Computed values

WC run on gamma-TiCu finished: density of states within about 0.2 eV of the Fermi level = 0.604 states/eV per atom, mean Fermi velocity = 3.910 10⁵ m/s
PET-MAD-S 1.6 (machine-learned potential) run on W₂MoN₃ (P6̄2m, hexagonal) finished: elastic constant C44 = 83.28 GPa, Poisson's ratio (Hill average) = 0.332, longitudinal speed of sound in a polycrystal = 5.944 km/s, transverse speed of sound in a polycrystal = 2.981 km/s, elastic Debye temperature = 460.5 K
MACE-MPA-0 (machine-learned potential) run on Hf₂ZrSnO₈ (I4̄2m, tetragonal) (remark: doubtful: the cell and its end members may not have kept one structure) finished: energy of mixing from Hf3ZrO8 and ZrSn3O8 in the I-42m structure = -0.049 meV/atom
DFT-r2SCAN run on InP, (110) surface slab, thickness: approx. 8 Å finished: work function = 4.91 eV
DFT-PBE run on NaBaSrO₆Cl (F4̄3m, cubic) finished: volume = 12.9 Å³/atom
DFT-PBEsol run on Hf₂TaC₃ (I4/mmm, tetragonal), (001) slab, film 6.8 angstroms in thickness finished: work function = 3.44 eV
DFT-PBEsol run on β-Si3N4 (P63/m), neutral N vacancy (site 1 of 2), 42-atom cell, Si-rich finished: defect formation energy = 3.62 eV
DFT-PBEsol run on Sc₂InGaN₄ (P4/mmm, tetragonal), (110) slab, film 11.2 angstroms in thickness finished: electron affinity = 3.99 eV